When hydroxylated tetragonal SrTiO3(001) (SrO termination, reconstructed) with Sr-Sr bridging OH and lattice OH, after adsorbing 6.6 HCl per nm² (lateral cell area of 1.21 nm²) is calculated with r2SCAN+rVV10 (remark: a rebuilt layer, which a real surface needn't reach), the mean QTAIM (Bader) atomic charge of added H bonded to 1 O is 0.60 e and the mean bonded H-O interatomic distance, added H attached to 1 O is 0.973 Å.

We ran r2SCAN+rVV10 on 4H-SiC(0001), with one H on each top Si atom, after replacing 3.1 H per nm² by I (0.98 nm² cell) (remark: on the hexagonally stacked one of this polytype's two terraces) and found that its mean QTAIM (Bader) atomic charge of added I bonded to 1 Si is -0.56 e and its mean bonded I-Si interatomic distance, added I attached to 1 Si is 2.482 Å.